Computed values

According to r²SCAN, ScInTe2(10-14) (space group R-3m, No. 166) has a surface energy per unit area of 0.3 J/m2.

According to r2SCAN+rVV10, Sc3InO (space group Pm-3m, No. 221) has a crystallographic density Dx of 5.11 g/cm3, an energy above the lowest-energy combination of other phases of -33 meV/atom, an E_coh of 5.26 eV atom⁻¹ and a DOS at the Fermi level of 0.63 per eV per atom.